Calculated properties

methylated amorphous SiO2 (a model of SiOCH), with 2.8 Si-CH3 and 1.4 OH per nm², reaction Ru(tmm)(CO)3 → Ru(tmm)(CO)2* + CO (Ru(tmm)(CO)3 = tricarbonyl(trimethylenemethane)ruthenium) at a full inhibitor layer of butyltrihydroxysilane (bound by Si(nBu)(OH)3 → SiC4H11O3* + H*; 2.8 per nm²), 1.45 nm² cell, gas at 10 Pa by transition-state theory on optB88-vdW//r2SCAN+rVV10 (remark: not checked against measurements; a surface atom is drawn up, over an unknown barrier; an unconfirmed saddle; one patch of a glass that a learned potential made; the slab may have a lower form; with estimated vibrations) -> log10 k_fwd (k_fwd in s⁻¹, adsorbed reactant) at 250 °C -6.3
o-HfO2 [Pca21], V_{O} defect, most stable configuration of each charge state by r²SCAN (remark: the supercell may bias an open shell's anisotropy; not checked against measurements) -> lowest eigenvalue of the elastic dipole tensor in charge state +1, with the Fermi level at the VBM (positive for lattice expansion) -4.1 eV, median eigenvalue of Pij for q = +1 and EF = Ev (positive = lattice expansion) -1.1 eV, largest principal value of the elastic dipole tensor in charge state +1 with the Fermi level at the VBM (positive for lattice expansion) 1.1 eV
a-InGaZnO4, O atom (bonded to 2 Ga and 1 Zn; 3.38 Å from the defect) at interstitial H (charge +1; as a hydroxyl; nearest metals Ga at 2.4 Å, In at 2.6 Å, Ga at 2.8 Å, Ga at 2.9 Å and Zn at 3.0 Å) by r²SCAN (remark: such values missed their lab check; a learned potential made the glass; includes a lasting rearrangement of the glass) -> ¹⁷O quadrupole coupling constant (C_Q) 5.82 MHz, η (EFG) 0.12
conversion of adsorbed Ti(NH3)Cl to adsorbed Ti(HCl)(NH2) on the N/Ti-terminated TiN(100) surface by rev-vdW-DF2 (remark: this method puts whole depositions too far uphill) -> reaction energy for separately adsorbed reactants and products 1.62 eV